DFT results

* RuNi4 (Immm): vdW-DF2 formation energy 0.1 eV per atom